| crystal | symmetry | case | method | remark | result |
|---|---|---|---|---|---|
| wurtzite AlN | #186 | complex formed by hafnium incorporated on the aluminum sublattice and magnesium incorporated on the aluminum sublattice (Hf<sub>Al</sub>–Mg<sub>Al</sub>), charge state 0 | DFT (r2SCAN) | such values missed their lab check, which had only other elements | Al 2p core-electron binding energy shift ΔCEBE referenced to defect-free bulk (initial-state model, mean of 2 atoms at a distance of 2.7 Å from the defect centre) -0.07 eV; Al 2p XPS binding energy shift from the pristine host (initial-state approximation, one atom 3.7 Å away from the defect center) 0.08 eV; Al 2p core-electron binding energy shift ΔCEBE referenced to defect-free bulk (initial-state model, mean of 2 atoms at a distance of 4.1 Å from the defect centre) -0.29 eV; Al 2p core-electron binding energy shift ΔCEBE referenced to defect-free bulk (initial-state model, mean of 2 atoms at a distance of 4.3 Å from the defect centre) -0.23 eV |
| α-Al<sub>2</sub>O<sub>3</sub> | - | complex formed by lanthanum incorporated on the aluminum sublattice and a vacancy on the oxygen sublattice (La<sub>Al</sub>–V<sub>O</sub>), charge state +2 | DFT (r2SCAN) | such values missed their lab check, which had only other elements | Al 2p XPS binding energy shift from the pristine host (initial-state approximation, one atom 2.0 Å away from the defect center) 0.86 eV; Al 2p XPS binding energy shift from the pristine host (initial-state approximation, one atom 2.8 Å away from the defect center) 0.57 eV; Al 2p XPS binding energy shift from the pristine host (initial-state approximation, one atom 3.4 Å away from the defect center) 0.95 eV; Al 2p XPS binding energy shift from the pristine host (initial-state approximation, one atom 4.3 Å away from the defect center) 0.74 eV |